Calculated properties

At the LAK with a full core hole on r²SCAN geometries level, an O atom (neighbours Ga at 1.82 Å (which has 3 O), Zn at 1.94 Å (4 O), In at 2.07 Å (5 O); 2.84 Å from the defect) at an O vacancy (charge 0; the missing O was bonded to 2 In and 1 Ga; nearest metals In at 1.7 Å, Ga at 1.7 Å, In at 1.8 Å, Zn at 3.4 Å and In at 3.8 Å) in a-InGaZnO4 (low density, 4.75 g/cc) (broadening = 1 eV, energy calibrated to expt. ZnO peak) (remark: such values missed their lab check; a learned potential made the glass) shows a X-ray absorption onset E_onset at the O K edge (0.25 Mb criterion) of 531.36 eV, an O K-edge XAS centroid (528–548 eV) of 538.95 eV, an energy position of peak 1 of 3 in the O K-edge X-ray absorption near-edge structure of 535.1 eV, an energy of the 2nd of 3 peaks in the O K-edge XANES of 536.9 eV and an O K-edge absorption peak energy (3rd of 3 peaks) of 546.1 eV.
At the r²SCAN ΔSCF level, interstitial Ru in monoclinic HfO2 [P21/c] (charge 0, atom: O with 1 Ru at 2.08 Å and 3 Hf at 2.08 to 2.21 Å, 2.1 Å from the defect) (remark: such values missed their lab check) shows an O 1s binding energy shift with respect to the corresponding site in the pristine bulk of 0.45 eV, an O 1s core-level shift with respect to the site-averaged pristine bulk value of 0.21 eV, an initial-state O 1s binding-energy shift with respect to the corresponding site in the pristine crystal of 0.66 eV and a final-state contribution to the O 1s core-level shift relative to the same site in the perfect crystal of -0.21 eV.